Compound, Space group, Method, Reflectance at 450 nm [%], Reflectance at 550 nm [%], Reflectance at 633 nm [%], Reflectance at 650 nm [%]
GaPd4Y5, P4/mmm, DFT-r2SCAN, 40, 49, 54, 55
Ba2SnBiP, P21/m, r2SCAN+rVV10, 40, 38, 38, 37
Mg5AgS6, C2/m, DFT-r2SCAN, 12, 11, 14, 15
GaSc3O, P63/mmc, DFT-r2SCAN, 41, 41, 45, 46
Ca3Ir2Si4, C2/m, DFT-r2SCAN, 41, 44, 42, 42
CsYAuTe3, Cmcm, r2SCAN+rVV10, 28, 20, 16, 15
BaSrGa2Al2, P4mm, DFT-r2SCAN, 54, 59, 57, 57
CaYIr4, F-43m, DFT-r2SCAN, 70, 72, 71, 72
AuAgBa4, P4/mmm, DFT-r2SCAN, 13, 40, 57, 62
RhMnTi4, P4/mmm, DFT-r2SCAN, 52, 57, 59, 59
Ga3AgY2, P63/mmc, DFT-r2SCAN, 49, 49, 54, 55
AuCo2Ta2, P4/mbm, DFT-r2SCAN, 52, 53, 50, 50
Sn2Al3PdMg3, P-62m, DFT-r2SCAN, 65, 61, 69, 70
In4Pd4Ba3, Immm, DFT-r2SCAN, 53, 44, 53, 54
Pt3Mn, P63/mmc, DFT-r2SCAN, 55, 58, 60, 61
MgZrTi, P4/nmm, DFT-r2SCAN, 62, 64, 63, 64
Cu3Pt4Si, I4/mmm, DFT-r2SCAN, 55, 55, 60, 59
CuCoTiS4, Imma, DFT-r2SCAN, 38, 43, 43, 43
Zr2AgZn, P4mm, DFT-r2SCAN, 63, 59, 60, 59
Zn5Pt4Sr2, Fmmm, DFT-r2SCAN, 51, 56, 60, 61
NbGa2Al, I4/mmm, DFT-r2SCAN, 53, 51, 51, 52
Ga2CoTa, P4/mmm, DFT-r2SCAN, 48, 51, 56, 57
La4MgZn5, P4/mmm, DFT-r2SCAN, 65, 68, 68, 68
Sc4Ag3, I4/mmm, DFT-r2SCAN, 48, 50, 47, 48